Simulation summary

## W4S5Se3 in #6, Pm order with 54% unlike pairs
GFN1-xTB (tight binding) results
average volume per atom: 17.7 Å³/atom

## Co3Pd2 in #166
PET-OMat-S (machine-learned potential) results
average volume per atom: 12.9 Å³/atom

## MgHgS2 in #156
MACE-MPA-0 (machine-learned potential) results
elastic stiffness constant C44: 11.64 GPa

## PdSeS in Pca21, -0.8% biaxial strain in the (001) plane
rev-vdW-DF2 results
average volume per atom: 20.4 Å³/atom

## ZrWTe4 in #11
PBE+D3(BJ) results
average Zr-site bond length (8 nearest neighbors): 3.056 angstrom

## Ba2ZrHfO6 in P4/mmm
LAK results
CBM effective mass: 0.49 m_0

## ScB3N4 in #215
GW (G0W0@PBE) results
computed Eg: 3.92 eV

## VWSe2Te2 in P-6m2, on the lattice of TaWSe2Te2
rev-vdW-DF2 results
computed Eg: 0.00 eV